Calculated properties

At the r2SCAN+rVV10 level, HBr on OH/H-terminated Ge(100)-(2×1), one of each per dimer, with the OH groups all on one side of the dimer row (adsorbed without dissociation, 0.78/nm²) (remark: at best metastable, as a reacted form is lower in r2SCAN+rVV10) shows a net Bader charge on the adsorbate of 0.00 e and a vacuum level shift on adsorption of 0.08 eV.
According to rev-vdW-DF2, Al(CH3)3 adsorbed on Al-terminated RuAl(100) precovered with 1.9 tmm per nm² (1.07 nm² cell, tmm: trimethylenemethane) has a net Bader charge on the adsorbate of -0.33 e, a work function change on adsorption of -0.04 eV and a highest harmonic wavenumber of the adsorbate of 3001 cm-1.